Calculated properties

optB88-vdW run on PtSSe (space group R3̄m, No. 166) finished: ΔHf = -0.45 eV per atom
N12-SX run on RbNa2H3 (space group Immm), (010) surface, 9.5 Å film finished: E_vac − E_CBM = 0.95 eV
HSE06+D3 run on Sn₂PtS₆ (space group C2/m, No. 12), 2D sheet, 2L finished: valence band maximum below the vacuum level = 6.96 eV
DFT (LDA) run on Cd₂SnBr₆ (space group C2/m, No. 12), neutral tin on the cadmium site, 36-atom cell, μi = μi(pure element) (remark: doubtful: it includes the strain energy of another functional's geometry) finished: formation energy = 0.21 eV
DFT-PBEsol run on TlHClBr (space group Cm), (010) surface, 12.5 Å film finished: valence band maximum below the vacuum level = 6.03 eV
HSE06+D3(BJ) run on P₂S₅ (phosphorus(V) sulfide) (space group C2/c, No. 15), silicon-on-phosphorus substitution, 1 out of 8 (remark: doubtful) finished: calculated largest energy gap near the Fermi level = 1.274 eV
DFT-PBEsol run on Mg₂TaN₃, (100)-oriented slab, ~10 Å thick ({11-20} of the parent hexagonal lattice), outermost Mg replaced by Cd finished: calculated minimum direct band gap = 2.050 eV
r2SCAN+D3(BJ) run on Cs2AuCdO (space group P21/m), (010) surface, 9.7 Å film finished: calculated band gap = 0.58 eV